Formula	Symmetry	Case	Method	Remark	Result
ReTe2	Pa-3	-	PW91	-	density of states within about 0.4 eV of the Fermi level 0.930 states/eV per atom; spin polarisation near the Fermi level -39.51 %; largest spin moment on one atom 0.611 μB
Hf3Nb4C3N4	Cm	-0.5% uniaxial strain along [010]	DFT-r2SCAN	-	volume 11.4 Å³ per atom
rhombohedral TiTaNb2Ir8	R3m	-	DFT-r2SCAN	-	energy of formation -0.31 eV per atom
ScCoO3	P63/mmc	at 3 GPa	DFT-r2SCAN	-	net moment 0.36 μB per atom
CoPtCu	P3m1	-0.8% biaxial strain in the (0001) plane	DFT-PBE	-	density of states within about 0.2 eV of the Fermi level 0.907 states/eV per atom; mean Fermi velocity 3.767 10⁵ m/s; spin polarisation near the Fermi level -63.10 %; largest spin moment on one atom 1.729 μB
orthorhombic SiGe	Iba2	+3.6% biaxial strain in the (001) plane	DFT-PBEsol	doubtful	shortest distance from Si to its first shell of neighbours 2.415 Å
Sn2SSe3	P3m1	on the lattice of W2SSe3	LDA (VWN)	-	density of states within about 0.2 eV of the Fermi level 0.528 states/eV per atom
PbBi2HfO6	R3	-	MACE-MPA-0+D3(BJ) (machine-learned potential)	-	volume 15.7 Å³ per atom